Calculated properties

r2SCAN (VASP, relaxed) predicts that O hopping along Si⁰-Si¹⁺-O at a Si(111)/SiO2 interface, model E (entry 21: Si-Si 2.38 Å, Si-O-Si 127°) at -1.5% strain with charge +1 has a final-state energy relative to the initial state of the hop of 5.32 eV and a migration energy barrier of 5.32 eV.
HSE06 gives C hopping along O-Si⁴⁺-O at a Si(110)/SiO2 interface, model A (around 8: Si-O-Si 129° and 153°) at +4.0% strain a final-state energy relative to the initial state of the hop of -1.69 eV and a migration energy barrier of 2.29 eV.